According to r²SCAN, Ga₃Al in No. 8 has a root-mean-square Fermi velocity of 10.66 10⁵ m/s, a plasma frequency along a of 2.13 eV, a plasma frequency along b of 6.45 eV and a plasma frequency along c of 3.91 eV.

According to r²SCAN, Hf3ZrN4 in Pm-3m has a root-mean-square Fermi velocity of 10.76 10⁵ m/s, a plasma frequency along a of 8.91 eV, a plasma frequency along b of 8.91 eV and a plasma frequency along c of 8.91 eV.

At the r²SCAN level, AgHg₃ in No. 187 shows a root-mean-square Fermi velocity of 11.70 10⁵ m/s, a plasma frequency along a of 6.13 eV, a plasma frequency along b of 6.13 eV and a plasma frequency along c of 7.06 eV.

At the r²SCAN level, KHg₂F₆ in No. 155 shows a root-mean-square Fermi velocity of 4.48 10⁵ m/s, a plasma frequency along a of 2.78 eV, a plasma frequency along b of 2.78 eV and a plasma frequency along c of 2.78 eV.

According to r²SCAN, tetragonal germanium phosphide has a root-mean-square Fermi velocity of 15.11 10⁵ m/s, a plasma frequency along a of 9.81 eV, a plasma frequency along b of 9.81 eV and a plasma frequency along c of 3.12 eV.

According to r²SCAN, zirconium monoboride (ZrB) in No. 166 has a root-mean-square Fermi velocity of 4.95 10⁵ m/s, a plasma frequency along a of 4.33 eV, a plasma frequency along b of 4.33 eV and a plasma frequency along c of 2.05 eV.

At the r²SCAN level, MgTaC₂ in No. 166 shows a root-mean-square Fermi velocity of 5.76 10⁵ m/s, a plasma frequency along a of 5.82 eV, a plasma frequency along b of 5.82 eV and a plasma frequency along c of 3.51 eV.

According to r²SCAN, V2CAs in P63/mmc has a root-mean-square Fermi velocity of 3.51 10⁵ m/s.

At the r²SCAN level, BaNb4O6 in P4/mmm shows a root-mean-square Fermi velocity of 4.99 10⁵ m/s, a plasma frequency along a of 3.37 eV, a plasma frequency along b of 3.37 eV and a plasma frequency along c of 2.89 eV.

According to r²SCAN, Re₄Al₇Ge in No. 99 has a root-mean-square Fermi velocity of 3.19 10⁵ m/s, a plasma frequency along a of 3.09 eV, a plasma frequency along b of 3.09 eV and a plasma frequency along c of 3.00 eV.

According to r²SCAN, SrAu₄Zn in No. 187 has a root-mean-square Fermi velocity of 9.04 10⁵ m/s, a plasma frequency along a of 5.00 eV, a plasma frequency along b of 5.00 eV and a plasma frequency along c of 7.60 eV.

At the r²SCAN level, LuHfB₄ in No. 191 shows a root-mean-square Fermi velocity of 8.18 10⁵ m/s.

At the r²SCAN level, Sn4Sb3 in R-3m shows a root-mean-square Fermi velocity of 10.63 10⁵ m/s, a plasma frequency along a of 6.11 eV, a plasma frequency along b of 6.11 eV and a plasma frequency along c of 4.12 eV.

At the r²SCAN level, KSr₃Ti₂Ta₂O₁₂ in No. 166 shows a root-mean-square Fermi velocity of 3.61 10⁵ m/s.

According to r²SCAN, Lu₂CN in No. 123 has a root-mean-square Fermi velocity of 6.18 10⁵ m/s, a plasma frequency along a of 5.17 eV, a plasma frequency along b of 5.17 eV and a plasma frequency along c of 5.96 eV.

At the r²SCAN level, MoHS in R3m shows a root-mean-square Fermi velocity of 4.33 10⁵ m/s, a plasma frequency along a of 4.46 eV, a plasma frequency along b of 4.46 eV and a plasma frequency along c of 2.09 eV.